DFT results

We ran ωB97M-V//r2SCAN+rVV10 on the reaction PH3(g) + H* → PH2* + H2(g) (exchange with a surface group; the two bonds swap partners) at a surface Sn atom next to Ge on H-terminated Ge(001)-(2×1) (surface cell area 2.56 nm²) (remark: not checked against measurements) and found that its activation energy with respect to the adsorbed reactant is 2.18 eV, its TS energy vs. separated reactants is 1.95 eV, its reverse activation barrier measured from the adsorbed final state is 2.36 eV and its ΔE‡_overall, largest rise from any state to a subsequent one, desorption step included is 2.18 eV.